Simulation summary

## Cd2PbSnS4 (Cmmm), on the lattice of Hg2PbSnS4
DFT-r2SCAN results
mean distance to the nearest neighbour: 2.823 Å
mean distance from the Cd site to its 6 nearest neighbours: 2.845 Å

## ordered Ga₀.₇₅Al₀.₂₅As (Cm, #8), ε_biax = +1% in the (001) plane, all other strains zero
DFT-PBEsol results
mean distance to the nearest neighbour: 2.464 Å
shortest distance from Ga to its first shell of neighbours: 2.462 Å
longest distance from Ga to its first shell of neighbours: 2.472 Å